Simulation summary

FeB-type titanium monosilicide [Pnma, no. 62], ε_biax = +0.8% in the (100) plane by WC => density of states N(E) averaged over approximately E_F ± 0.2 eV 0.312 states/eV per atom
AlCuPdRh [F-43m, no. 216] by r2SCAN+D3(BJ) => density of states N(E) averaged over approximately E_F ± 0.2 eV 0.255 states/eV per atom, ⟨v_F⟩ 6.791 10⁵ m/s
Co5Ru [Cmmm, no. 65] by OFR2 => density of states N(E) averaged over approximately E_F ± 0.2 eV 1.158 states/eV per atom, degree of spin polarisation around E_F -37.97 %, maximum atom-resolved spin moment 1.774 μ_B
strontium hexafluorozirconate [Fm-3m, no. 225] by r²SCAN => volume per atom 22 A^3/atom
ZnAgKS2 [P2/c, no. 13] by PBEsol (remark: doubtful: it relaxed to a cell whose proportions differ from the given one's by over 8%) => conduction-band effective mass 0.36 m0
AgTi3N2 [P63/mmc, no. 194] by MS2 (remark: doubtful: it includes the strain energy of another functional's geometry) => formation energy per atom -1.3 eV/atom
YCsSe2 [R-3m, no. 166] by HSE06 => theoretical direct band gap 3.460 eV
SnMg2GeSe6 [R3, no. 146] by LDA (remark: doubtful: it includes the strain energy of another functional's geometry) => formation energy per atom -0.6 eV/atom
CsCl-type VFe, ε_biax = -3% in the (001) plane by r2SCAN+SOC (remark: doubtful) => magnetization M 0.4 Bohr magnetons per atom; vs expt.: unstrained VFe (CuZn type, Pm-3m): saturation moment per atom = 0.49 μB (0 K, ordered state)
HfTi2O [Cmmm] by LDA => formation energy per atom -1.7 eV/atom
Mg5STe4 [I-4m2, no. 119] by PBEsol (remark: without LO-TO splitting) => highest-frequency Γ mode without LO–TO splitting 307 1/cm
AgK2I2Br [Immm, no. 71] by PET-OMat-S (machine-learned potential) (remark: without LO-TO splitting) => highest-frequency Γ mode without LO–TO splitting 125 1/cm
Ga4C2SSe [I-4, no. 82], in the unit cell of Al4C2SSe by HSE12s => theoretical E_g 2.1 eV
Zn3Ba3AsP2H3 [R3, no. 146] by PBEsol => static relative permittivity 17
Al8Hg3Cu [Pm-3m, no. 221] by PBEsol => compression modulus 80 GPa
copper germanide [Pm-3m, no. 221] by WC => density of states N(E) averaged over approximately E_F ± 0.2 eV 0.314 states/eV per atom, ⟨v_F⟩ 9.942 10⁵ m/s
LiMg3Zn6Al2 [R3m] by MACE-MPA-0 (machine-learned potential) => G_VRH 31.27 GPa, E_VRH 78.27 GPa, Γ-point frequency of the computational cell's topmost phonon branch 317.7 1/cm, excess enthalpy over a mechanical mixture of R-3m Mg2Zn3Al and R-3m Li2Zn3Al -11.86 meV/atom, polycrystalline Poisson's ratio ν (Hill average) 0.251, polycrystalline longitudinal sound velocity 4.671 km/s
ZnMgTe2 [I-42d, no. 122] by LDA => minimum optical phonon frequency ω_min at the Γ point (imaginary modes negative) 48.48 1/cm
ZnMg4O5 [R-3m, no. 166], at 12 gigapascals by r²SCAN => unit-cell edge length a 2.920 Å, unit-cell edge length c 35.73 Å, mass density 4.581 g/cm^3, ⟨d_NN⟩ 2.058 Å, shortest bond length from O to its first coordination sphere 2.045 Å, distance from O to its farthest first-shell neighbor 2.096 Å
Li3Cs2At5 [C2/m, no. 12], ε_biax = +1.2% in the (100) plane by PET-MAD-S 1.6 (machine-learned potential) (remark: doubtful: it relaxed to a cell whose proportions differ from the given one's by over 8%; without LO-TO splitting) => highest-frequency Γ mode without LO–TO splitting 281 1/cm
Cd4S3Te [Cm], -1.5% uniaxial strain along [100], other dimensions held by r2SCAN+rVV10 => theoretical direct band gap 0.887 eV
LaNiSi2 [R-3m] by optB86b-vdW => theoretical E_g 0.0 eV
Ag5LiSb2O8 [P-4, no. 81] by HSE06 => Γ-point frequency of the computational cell's topmost phonon branch 716.0 1/cm
SnBr2 [C2/m], at 2 GPa by r2SCAN+rVV10 => minimum optical phonon frequency ω_min at the Γ point (imaginary modes negative) 24.01 1/cm
Mn2NbSc [P4/mmm, no. 123] by r2SCAN+rVV10 => magnetization M 1.1 Bohr magnetons per atom
Al3InSe4 [P63mc, no. 186], in the unit cell of InAl3Te4 by HSE06+D3(BJ) => theoretical E_g 1.2 eV
PbSnZnBeAs4 [I-4, no. 82] by BEEF-vdW => excess enthalpy over a mechanical mixture of I-4 BeZnSn2As4 and I-4 BeZnPb2As4 -2.502 meV/atom
OsTiTe [F-43m, no. 216] by N12 => theoretical E_g 0.8 eV
yttrium orthoaluminate [P21/m, no. 11] by PBEsol => compression modulus 144 GPa; vs expt.: YAlO3 (Pnma): bulk modulus = 200.4 GPa
Cd3PbS4 [Cm, no. 8], +3% equibiaxial strain in (100), other strain components zero by PBEsol => theoretical E_g 1.1 eV
AuLi5O2Te [P4/mmm, no. 123] by PET-OMAD-S (machine-learned potential) => minimum optical phonon frequency ω_min at the Γ point (imaginary modes negative) 60.74 1/cm
Al2NiMn [Cmmm, no. 65] by MACE-MPA-0 (machine-learned potential) => Γ-point frequency of the computational cell's topmost phonon branch 323.6 1/cm